Calculated properties

Compound; Space group; Case; Functional; Remark; Result
Ti2MoSi6; C222; -; PBEsol; -; "mean density of states in a window of roughly ±0.2 eV centred on EF 0.286 states/eV per atom; VRH shear modulus G 144.1 GPa; Young's modulus E in the Hill approximation 339.2 GPa; ν_VRH 0.177; vL (polycrystal) 8.661 km s⁻¹; polycrystalline transverse sound velocity 5.426 km s⁻¹"
W3Ni2; C2/m; -; HISS; -; "mean density of states in a window of roughly ±0.2 eV centred on EF 0.339 states/eV per atom; VRH shear modulus G 122.9 GPa; Young's modulus E in the Hill approximation 324.8 GPa; ν_VRH 0.321; vL (polycrystal) 5.320 km s⁻¹; polycrystalline transverse sound velocity 2.730 km s⁻¹"
black P; Cmce; -1.5% strain applied along the [100] axis; LDA; -; "mean density of states in a window of roughly ±0.2 eV centred on EF 0.055 states/eV per atom; elastic strain energy 1.856 meV per atom; axial stress under uniaxial loading (tensile positive) -2.267 GPa"
LaRuP; P63/mmc; -; r2SCAN; doubtful: the average over energy may be far from the value at the Fermi level itself, and can even change the other way; mean density of states in a window of roughly ±0.2 eV centred on EF 0.872 states/eV per atom
Y2Fe2CSi2; C2/m; pressurized to 6 GPa; HSE06; -; mean density of states in a window of roughly ±0.2 eV centred on EF 0.268 states/eV per atom
YRu2Ge2; I4/mmm; cell parameters taken from CaRu2Ge2; r2SCAN; -; "mean density of states in a window of roughly ±0.2 eV centred on EF 0.488 states/eV per atom; intraband plasma frequency ωp (isotropic average) 4.239 eV; intraband plasma energy for polarisation parallel to the basal plane 3.683 eV; c-axis Drude plasma frequency 5.176 eV; direction-averaged ρλ 15.67 10⁻¹⁶ Ω m²; basal-plane resistivity scaling figure of merit (ρ0λ) 19.74 10⁻¹⁶ Ω m²"
ordered Si2.5Ge1.5C; R3m; pressurized to 8 GPa; LDA; -; mean density of states in a window of roughly ±0.2 eV centred on EF 0.207 states/eV per atom
Pt2Au; Fd-3m; -; HSE06; doubtful; mean density of states in a window of roughly ±0.2 eV centred on EF 0.470 states/eV per atom
MoP4; C2/c; -; TM; -; mean density of states in a window of roughly ±0.2 eV centred on EF 0.072 states/eV per atom
Hf2CB; P4/nmm; -; HSE06; -; mean density of states in a window of roughly ±0.2 eV centred on EF 0.290 states/eV per atom
SrRh2As2; I4/mmm; -; LDA; -; mean density of states in a window of roughly ±0.2 eV centred on EF 0.647 states/eV per atom
LaMg6In2; P4/mmm; cell parameters taken from SrMg6In2; PBEsol; -; mean density of states in a window of roughly ±0.2 eV centred on EF 0.465 states/eV per atom
Ca2RhNiGe2; P-4m2; -; r2SCAN; -; "mean density of states in a window of roughly ±0.2 eV centred on EF 0.865 states/eV per atom; intraband plasma frequency ωp (isotropic average) 3.795 eV; intraband plasma energy for polarisation parallel to the basal plane 4.104 eV; c-axis Drude plasma frequency 3.085 eV; direction-averaged ρλ 12.72 10⁻¹⁶ Ω m²; basal-plane resistivity scaling figure of merit (ρ0λ) 10.52 10⁻¹⁶ Ω m²"
ZrCuAuZn; F-43m; -; AM05; -; "mean density of states in a window of roughly ±0.2 eV centred on EF 0.359 states/eV per atom; mean Fermi velocity ⟨vF⟩ 5.220 10⁵ m/s"
ZnInF6; R-3; -; r2SCAN+D3(BJ); -; mean density of states in a window of roughly ±0.2 eV centred on EF 0.936 states/eV per atom
IrGa2; P-62m; -; r2SCAN; -; mean density of states in a window of roughly ±0.2 eV centred on EF 0.285 states/eV per atom
Si3C; P63mc; -; HSE06; -; mean density of states in a window of roughly ±0.2 eV centred on EF 0.097 states/eV per atom
LaAlSi2; P-3m1; -; r2SCAN; -; mean density of states in a window of roughly ±0.2 eV centred on EF 0.288 states/eV per atom
Ta2GaC MAX phase; P63/mmc; +1.2% (0001) biaxial strain; WC; -; mean density of states in a window of roughly ±0.2 eV centred on EF 0.406 states/eV per atom
Ba2SrSc; F-43m; -; rev-vdW-DF2; -; "mean density of states in a window of roughly ±0.2 eV centred on EF 1.463 states/eV per atom; mean Fermi velocity ⟨vF⟩ 1.872 10⁵ m/s"
WGa2; Cmcm; cell parameters taken from WAl2; r2SCAN; -; mean density of states in a window of roughly ±0.2 eV centred on EF 0.221 states/eV per atom
Ta3Pd; Cmmm; -; HSEsol; -; "mean density of states in a window of roughly ±0.2 eV centred on EF 0.775 states/eV per atom; mean Fermi velocity ⟨vF⟩ 4.434 10⁵ m/s; VRH shear modulus G 55.34 GPa; Young's modulus E in the Hill approximation 153.2 GPa; ν_VRH 0.384; vL (polycrystal) 4.273 km s⁻¹"
ZrRhPdAu; Pmmm; -0.8% uniaxial strain along [010]; r2SCAN; -; "mean density of states in a window of roughly ±0.2 eV centred on EF 0.187 states/eV per atom; mean Fermi velocity ⟨vF⟩ 3.804 10⁵ m/s; elastic strain energy 0.590 meV per atom; axial stress under uniaxial loading (tensile positive) -1.441 GPa"
AlCu; Cmcm; -; r2SCAN; -; "mean density of states in a window of roughly ±0.2 eV centred on EF 0.268 states/eV per atom; mean Fermi velocity ⟨vF⟩ 9.998 10⁵ m/s; intraband plasma frequency ωp (isotropic average) 8.300 eV; direction-averaged ρλ 8.695 10⁻¹⁶ Ω m²"
MnPt2; Immm; on the lattice of VPt2; LDA; -; "mean density of states in a window of roughly ±0.2 eV centred on EF 1.355 states/eV per atom; mean Fermi velocity ⟨vF⟩ 3.217 10⁵ m/s; near-EF spin polarization 46.89 %; maximum local spin moment 3.025 μ_B"
ordered Hf0.75Ti0.25C; Cmmm; -; r2SCAN; -; mean density of states in a window of roughly ±0.2 eV centred on EF 0.125 states/eV per atom
Fe2CoIr6; P-31m; -; HSE06; -; "mean density of states in a window of roughly ±0.2 eV centred on EF 0.520 states/eV per atom; near-EF spin polarization -1.36 %; maximum local spin moment 3.550 μ_B"
In4Sn; C2/m; +1.5% (001) biaxial strain; AM05; -; "mean density of states in a window of roughly ±0.2 eV centred on EF 0.451 states/eV per atom; mean biaxial stress (tension positive) 1.267 GPa"
epsilon-Cu3Sn; Pmmn; under biaxial strain of +1.6% in the (001) plane, other dimensions fixed; r2SCAN; -; "mean density of states in a window of roughly ±0.2 eV centred on EF 0.260 states/eV per atom; elastic strain energy 6.056 meV per atom; mean biaxial stress (tension positive) 4.167 GPa"
Au3Ag4; Immm; -; LDA; -; mean density of states in a window of roughly ±0.2 eV centred on EF 0.243 states/eV per atom
Pt2Ge; P63/mmc; -; HSE12+SOC; -; mean density of states in a window of roughly ±0.2 eV centred on EF 0.332 states/eV per atom
ScNi4Ga; F-43m; -; SCAN; -; mean density of states in a window of roughly ±0.2 eV centred on EF 0.711 states/eV per atom